First-principles data

According to r²SCAN+rVV10, a top Ga atom (originally bonded to 3 F and 2 O) carrying 3 OiPr (the surface has 3 F fewer) on F-terminated β-Ga₂O₃(010) (11.6 F/nm²) (1.37 nm^2 surface supercell) (remark: a state may be metastable; the surface is metastable, as it has a lower form) has a Bader net atomic charge (NAC) of Ga of 2.04 e, a Σq_Bader over the ligands of -1.76 e, an outward relaxation of the Ga atom of 0.16 Å, a minimum bond length of the Ga atom to the surface of 1.90 Å and a number of bonds still linking the Ga atom to the surface of 3.